With WC, we obtain for cubic C (space group #227) (+1.6% biaxial strain in the (001) plane, other dimensions held) a hole mass (harmonic mean over directions) of 0.340 m_e, an energy relative to the unstrained cell of 10.36 meV/atom and a mean in-plane stress, positive in tension of 17.48 GPa. When unstrained C (diamond, Fd-3m) is measured, the hole mass is 0.75 m_e (300 K, density-of-states).